Computed values

* polar o-HfO₂ with 6.25% of the cations replaced by In and 1.56% of the O sites left vacant as compensation, stress-free, one quasi-random Hf30In2O63 cell, single domain, axis 1 the long one and 3 along the polarization as counted from fluorite: HSE06 (remark: not checked against measurements) piezoelectric constant d33 -1.3 pm/V, piezoelectric constant d31 -3.7 pm/V, piezoelectric constant d32 -1.2 pm/V, piezoelectric constant d15 -2.6 pm/V, piezoelectric constant d24 5.5 pm/V, piezoelectric constant d33,f of a clamped film (along c) -2.70 pm/V
* benzaldehyde adsorbed on Si(100)-(2×1), with one H on each dimer atom, coverage 0.85 per nm², reacted: C7H7O (with H from the surface, on Si): rev-vdW-DF2//r2SCAN+rVV10 (remark: not checked against measurements; other products may be lower) reactive adsorption energy from the gas (negative if exothermic) -1.61 eV
* bare β-Ga2O3(010), surface Ga atom (bonded to 6 O; 1.5 Å below the surface's top heavy atom; one of 4 alike): r2SCAN ΔSCF on r2SCAN+rVV10 geometries (remark: its lab check passed, but had no case like this; the surface is metastable, as it has a lower form; its calibration, in a metal, may not carry over) core-level Ga 2p3/2 binding energy (from the vacuum level, calibrated to one measured line) 1123.10 eV
* β-Si₃N₄(0001) with surface group densities of 6.0 nm⁻² for NH₂ and 6.0 nm⁻² for NH, etch step (*N)2(*NH)SiH + HF(g) + H2O(g) → (*N)2(*NH)SiF + H2(g) + H2O(g) (HF replacing H, with H2O as the proton's relay), 1.50 nm² cell: HSE06-D3(BJ)//r2SCAN+rVV10 with a ωB97M-V cluster correction (remark: not checked against measurements) co-adsorption energy of both molecules before reaction (negative if bound) -1.21 eV, reaction energy (from the separated reactants to the separated products) -1.52 eV, reaction energy (from the separated reactants to the adsorbed products, before desorption) -2.01 eV, desorption energy of both gaseous products 0.49 eV